Ag4TeSe3S2 (space group Cm) | HSE06 | calculated band gap 0.00 eV
ZnSb2 (space group P2_1/c) | HSE06 | calculated band gap 0.88 eV